DFT results

r2SCAN predicts that Cu3Au-type Ir3Pa has a states at the Fermi level of 0.42 per eV per atom.
r2SCAN gives Zn2LaLiGe2 [P-3m1] a resistivity times mean free path along worst axis of 72.8 ×10⁻¹⁶ Ω m².
r2SCAN gives ZnCo2Cr [P4/mmm] a states at the Fermi level per eV per atom of its element (Cr 3d) of 0.87, a states at the Fermi level per eV per atom of its element (Co 3d) of 0.48 and a states at the Fermi level per eV per atom of its element (Zn 3d) of 0.015.
r2SCAN+rVV10 gives ordered Cs0.5Rb0.5BeAs [Cm] an electron effective mass of 0.79 electron masses.